Simulation summary

compound & space group & system & theory & remark & result \\
\hline
Sr5Ca3Ru2N8 & P1, triclinic & - & SevenNet-0 (machine-learned potential) & - & E_form -0.6 eV/atom \\
YRhAl5 & P4/mmm, tetragonal & - & MACE-MPA-0 (machine-learned potential) & - & bulk modulus B 103 GPa \\
W3Co & Pm-3n & - & MACE-MPA-0 (machine-learned potential) & - & E_form 0.1 eV/atom \\
SnGe & P-3m1, trigonal & under 1 GPa & optB88-vdW & - & N(E) within ~0.2 eV of EF 0.226 states/eV per atom; ⟨vF⟩ 4.120 10⁵ m/s \\
Ge2Y2S5 & P-3m1, trigonal & - & rVV10 & - & bulk modulus B 43 GPa \\
Ni3S & Cmcm, orthorhombic & +3% biaxial strain parallel to (001) & r²SCAN & - & lattice parameter along the a axis 6.866 Å; unit cell dimension b 5.088 Å; lattice parameter c 5.322 Å; D_calc 7.436 g cm⁻³; average nearest-neighbor distance 2.163 Å; shortest center-to-vertex distance in the Ni coordination polyhedron 2.123 Å \\
ZrOHI & R-3m & - & r2SCAN+D3(BJ) & - & V/N 16 Å³/atom \\
Au4SnSiS6 & Cm, monoclinic & - & SevenNet-0+D3(BJ) (machine-learned potential) & - & polycrystalline shear modulus in the Voigt-Reuss-Hill approximation 5.46 GPa; Hill Young's modulus EH 15.08 GPa; Poisson's ratio (Voigt–Reuss–Hill average) 0.380; polycrystalline longitudinal elastic wave velocity vl 2.009 km s⁻¹; transverse elastic wave velocity in the polycrystal 0.885 km s⁻¹; Debye temperature from elastic constants 105.6 K \\
Be2PN3 & Cmc2_1, orthorhombic & - & GW (G₀W₀@r2SCAN) & - & calculated energy gap 6.9 eV \\
AuCu4In3 & Pmm2, orthorhombic & - & LDA & - & V/N 17 Å³/atom \\
Re4S3Se5 & P3m1, trigonal & - & r2SCAN+D3(BJ) & doubtful: a missing or small moment may come from starting with too little spin, or none; without LO-TO splitting & highest-frequency Γ mode without LO–TO splitting 369 cm^-1 \\
ZrCuAuZn & F-43m & - & HSE06 & - & N(E) within ~0.2 eV of EF 0.268 states/eV per atom; ⟨vF⟩ 6.084 10⁵ m/s \\
MoCu6Al & P4/mmm, tetragonal & - & HSE06 & - & E_form 0.1 eV/atom \\
Hf2InS & R3m & on the lattice of Ti2InS & r²SCAN & - & intrinsic resistivity at 300 K 31 μΩ·cm \\
ScInN2 & P4/nmm & +1.5% biaxial strain in the (001) plane & r²SCAN & - & calculated energy gap 0.9 eV \\
YZrCu & P4/nmm, tetragonal & - & r²SCAN & - & N(E) within ~0.2 eV of EF 0.691 states/eV per atom \\
Al3SbAs2 & I-4m2 & - & r2SCAN+D3(BJ) & - & V/N 25 Å³/atom \\
strontium digermanide & R-3m, rhombohedral & - & PBEsol & - & C13 21.99 GPa; C33 116.9 GPa; C44 38.32 GPa; Drude ħω_p (rms average over x, y and z) 2.071 eV; intraband plasma frequency ωp (E ∥ c) 2.591 eV; directionally averaged resistivity–mean free path product 61.44 10⁻¹⁶ Ω m² \\
NiCu2In & P4/mmm, tetragonal & - & r²SCAN & - & N(E) within ~0.2 eV of EF 0.453 states/eV per atom; ⟨vF⟩ 6.360 10⁵ m/s; polycrystalline shear modulus in the Voigt-Reuss-Hill approximation 50.29 GPa; Hill Young's modulus EH 135.3 GPa; C11 181.9 GPa; C12 140.9 GPa \\
PbBi2O4 & R-3m, rhombohedral & - & r2SCAN+rVV10 & - & electron effective mass 1.07 m₀ \\
TaIr2Cu & I4/mmm & - & optB88-vdW & doubtful: it includes the strain energy of another functional's geometry & E_form -0.5 eV/atom \\
RbCdIrCl6 & P312, trigonal & - & LDA & doubtful & electron effective mass 3.65 m₀ \\
LaCuGe & P-6m2, hexagonal & - & LDA & - & N(E) within ~0.2 eV of EF 0.628 states/eV per atom; ⟨vF⟩ 2.792 10⁵ m/s \\
CaNiAsN & P4/nmm, tetragonal & - & PET-OMat-S (machine-learned potential) & - & C44 57.48 GPa; Poisson's ratio (Voigt–Reuss–Hill average) 0.318; polycrystalline longitudinal elastic wave velocity vl 5.681 km s⁻¹; transverse elastic wave velocity in the polycrystal 2.932 km s⁻¹; Debye temperature from elastic constants 394.7 K \\
LiCuS & F-43m, cubic & - & PBEsol & - & C44 51.49 GPa; Poisson's ratio (Voigt–Reuss–Hill average) 0.256; polycrystalline longitudinal elastic wave velocity vl 5.775 km s⁻¹; transverse elastic wave velocity in the polycrystal 3.309 km s⁻¹; Debye temperature from elastic constants 456.9 K \\
Rh3PtGa2 & P-3m1, trigonal & lattice parameters set to Rh3NiGa2 values & PBEsol+DMFT & - & largest long-lived d-shell local moment in the paramagnetic state 0.077 μB; largest instantaneous d-electron local moment 1.216 μB; mass enhancement m*/m 1.119 \\
Ti2Pd3 & C2/m, monoclinic & - & HSE06 & doubtful: it relaxed to a cell whose proportions differ from the given one's by over 8% & E_form -0.7 eV/atom \\
Mg2LaAs2 & P-3m1, trigonal & - & PBEsol & - & N(E) within ~0.2 eV of EF 0.375 states/eV per atom; polycrystalline shear modulus in the Voigt-Reuss-Hill approximation 38.86 GPa; Hill Young's modulus EH 97.54 GPa; C11 112.3 GPa; C12 42.40 GPa; C13 45.42 GPa \\
MoPd3 & I4/mmm, tetragonal & - & HSE06 & - & bulk modulus B 235 GPa \\
Al4NiZn3 & P4/mmm, tetragonal & - & SevenNet-l3i5 (machine-learned potential) & without LO-TO splitting & highest-frequency Γ mode without LO–TO splitting 319 cm^-1 \\
Cu2SiSTeSe & P2_1, monoclinic & - & PBEsol & - & transverse elastic wave velocity in the polycrystal 2.416 km s⁻¹; Debye temperature from elastic constants 293.7 K \\
TiSiC2 & P-4m2, tetragonal & +1% uniaxial deformation along [001] & r²SCAN & - & lattice parameter along the a axis 3.172 Å; lattice parameter c 9.351 Å; D_calc 3.529 g cm⁻³; average nearest-neighbor distance 1.948 Å; shortest center-to-vertex distance in the C coordination polyhedron 1.904 Å; longest C–neighbour distance in the first coordination sphere 2.043 Å \\